Simulation summary

We ran MACE-MPA-0 (machine-learned potential) on the hafnium telluride HfTe in I41md, #109 (+6.75% [110]/[001] shear strain) and found that its strain energy is 22.61 meV/atom and its shearing stress (τ) is 4.563 GPa.
We ran PBEsol on ordered Hg0.25Mg0.75Te in Amm2, #38 (ε = +2% along [001], all other strain components zero) and found that its strain energy is 1.907 meV/atom and its uniaxial stress (tension positive) is 0.904 GPa.
When the thallium palladium mercury chloride Tl2PdHgCl6 in C2/m, #12 (+3% [001]/[010] shear strain) is calculated with r²SCAN, the strain energy is 0.625 meV/atom and the shearing stress (τ) is 0.230 GPa.
We ran vdW-DF on velikite (Cu2HgS4Sn) (+2% axial strain in the [110] direction) and found that its strain energy is 1.690 meV/atom and its uniaxial stress (tension positive) is 1.127 GPa.
We ran r2SCAN+D3(BJ) on orthorhombic Bi2S3 (under biaxial strain of -0.75% in the (100) plane) and found that its strain energy is 0.814 meV/atom and its mean in-plane normal stress in the tension-positive convention is -0.693 GPa.
We ran HISS on Se5Sn7Te2 in R-3m, #166 (+6.75% [11-20]/[0001] shear strain) and found that its strain energy is 19.86 meV/atom and its shearing stress (τ) is 3.302 GPa.
When B-O5Ta2 (under biaxial strain of -0.5% in the (001) plane) is calculated with PET-OMAD-S (machine-learned potential), the strain energy is 0.461 meV/atom and the mean in-plane normal stress in the tension-positive convention is -1.277 GPa.
When luzonite (AsCu3S4) (+3% axial strain in the [100] direction) is calculated with HSE03, the strain energy is 2.982 meV/atom and the uniaxial stress (tension positive) is 1.757 GPa.